| Compound | Space group | System | Theory | Remark | Result | expt. |
|---|---|---|---|---|---|---|
| TaReS4 | - | ultrathin sheet | PBEsol | - | average nearest-neighbor distance 2.390 angstrom; vertical height h between the lowest and highest atoms 3.182 angstrom; lattice parameter a 3.168 angstrom; b lattice parameter 5.485 angstrom; mean Ta-site bond distance (CN = 6) 2.435 angstrom | - |
| cubic ZrO2 | No. 225 | - | PBEsol | doubtful | average nearest-neighbor distance 2.191 angstrom; lattice parameter a 5.061 angstrom; mean Zr-site bond distance (CN = 8) 2.191 angstrom | a = 5.08 Å (fluorite) |
| PbIn2Te4 | - | sheet | r2SCAN | - | average nearest-neighbor distance 3.022 angstrom; vertical height h between the lowest and highest atoms 10.86 angstrom; lattice parameter a 4.339 angstrom; mean In-site bond distance (CN = 6) 3.037 angstrom | - |
| Sc2InP3 | No. 187 | cell parameters taken from Sc2GaP3 | r2SCAN | - | average nearest-neighbor distance 2.626 angstrom; mean In-site bond distance (CN = 6) 2.697 angstrom | - |
| Pb3ZrTi2O9 | No. 6 | +1.5% shear, axes [100] and [010] | r2SCAN | - | average nearest-neighbor distance 2.017 angstrom; shortest center-to-vertex distance in the Zr coordination polyhedron 1.968 angstrom; maximum distance from Zr to its first-shell neighbors 2.411 angstrom | - |
| ordered K0.5Na0.5BiHf2O6 | No. 25 | (100) plane strained biaxially by +1%, remaining dimensions unchanged | PBEsol | - | average nearest-neighbor distance 2.111 angstrom; shortest center-to-vertex distance in the O coordination polyhedron 2.017 angstrom; maximum distance from O to its first-shell neighbors 2.175 angstrom | - |
| CaScGa8 | No. 12 | +0.75% shear, axes [001] and [010] | PBEsol | - | average nearest-neighbor distance 2.614 angstrom; shortest center-to-vertex distance in the Ca coordination polyhedron 3.122 angstrom; maximum distance from Ca to its first-shell neighbors 3.960 angstrom | - |
| YCuSe2 | No. 14 | (100) plane strained biaxially by +3%, remaining dimensions unchanged | PBEsol | - | average nearest-neighbor distance 2.547 angstrom; shortest center-to-vertex distance in the Se coordination polyhedron 2.432 angstrom; maximum distance from Se to its first-shell neighbors 2.625 angstrom | - |
| InZn3 | Pmm2 | on the lattice of CdZn3 | PBE | - | average nearest-neighbor distance 2.740 angstrom; mean In-site bond distance (CN = 12) 2.962 angstrom | - |
| TiNbO4 | No. 51 | -2.25% uniaxial deformation along [010], cell otherwise fixed | r2SCAN | - | average nearest-neighbor distance 1.881 angstrom; shortest center-to-vertex distance in the Nb coordination polyhedron 1.834 angstrom; maximum distance from Nb to its first-shell neighbors 2.060 angstrom | - |
| CaAg4Sb2 | No. 166 | cell parameters taken from CaAg4Bi2 | PBE | - | average nearest-neighbor distance 2.933 angstrom; mean Sb-site bond distance (CN = 10) 3.126 angstrom | - |
| CoCrS2I2 | - | ultrathin sheet, cell parameters taken from CoCrS2Br2 | PBEsol | - | average nearest-neighbor distance 2.386 angstrom; vertical height h between the lowest and highest atoms 5.969 angstrom; mean I-site bond distance (CN = 2) 2.621 angstrom | - |